Crystal & Space group & Case & Method & Remark & Result \\
\hline
ordered Ge$_{0.125}$Si$_{0.875}$ & I$\bar{4}$2m & -1.5% biaxial strain in the (001) plane & Tersoff (force field) & - & volume per atom 20.0 A^3/atom \\
lead bismuth niobium oxide (Pb$_2$BiNbO$_6$) & Amm2 & +1% uniaxial strain along [001] & DFT-PBE & - & volume per atom 18.2 A^3/atom \\
B2 YCu & - & - & DFT-PBE & without LO-TO splitting & maximum zone-center phonon frequency (no LO-TO splitting) 147 cm⁻¹ \\
zinc-blende Si$_{0.5}$Ge$_{0.5}$ & - & +2.4% biaxial strain in the (110) plane, other dimensions held & DFT-PBE & - & lowest zone-center optical phonon frequency (negative if imaginary) 376.6 cm⁻¹ \\
ordered Mg$_{0.25}$Cd$_{0.5}$Zn$_{0.25}$S & P3m1 & -3.6% uniaxial strain along [11-20] & GW (G0W0@PBE) & - & calculated electronic band gap 2.52 eV \\
tin selenide (SnSe) & - & sheet, +1.2% biaxial strain in its plane & DFT-r2SCAN & without LO-TO splitting & maximum zone-center phonon frequency (no LO-TO splitting) 208 cm⁻¹ \\
potassium tungsten oxide (K$_2$W$_3$O$_9$) & P$\bar{3}$m1 & - & DFT-PBEsol & - & ρ 7.304 g/cc; average nearest-neighbour interatomic distance 2.050 Å; unit-cell parameter a 5.493 Å; lattice parameter c 6.732 Å; ⟨d⟩ from the K site to its 12 NNs 2.745 Å \\
Ag$_5$CuSn$_6$ intermetallic & P$\bar{3}$m1 & -0.5% biaxial strain in the (0001) plane & CHGNet 0.3.0 (machine-learned potential) & - & energy relative to the unstrained structure 0.226 meV atom⁻¹; average in-plane stress (tensile positive) -0.285 GPa \\
FeCoPtNi$_5$ intermetallic & P4/mmm & -1.2% uniaxial strain along [110] & EAM (force field) & - & energy relative to the unstrained structure 0.916 meV atom⁻¹; uniaxial stress (tension positive) -2.253 GPa \\
magnesium cadmium selenide (MgCd$_2$Se$_3$) & Cmc2$_1$ & on the lattice of MgCd2S3 & HSEsol & - & calculated electronic band gap 2.49 eV \\
ordered ZrS$_{1.25}$Se$_{0.75}$ & - & sheet, +3.2% biaxial strain in its plane & DFT (LDA) & - & hole effective mass (harmonic mean over directions) 0.219 m_0 \\
Ti$_2$CO$_2$ & I$\bar{4}$m2 & -2.4% biaxial strain in the (110) plane & PBE+D3(BJ) & - & calculated lowest direct band-gap energy E$_{dir}$ 0.830 eV \\